DFT results

| Formula | Space group | Case | Theory | Energy of substitution [eV] |
|---|---|---|---|---|
| ordered GeZr0.5Ti0.5O3 | R3m | point defect Ga_{Ge} (site 2 of 2), 1 in every 6 substituted | MACE-MPA-0 (machine-learned potential) | 0.49 |
| Sc3Rh2In3 | P-62m | Ru substituting for Rh, 1 in 6 | PET-OMat-S (machine-learned potential) | 1.11 |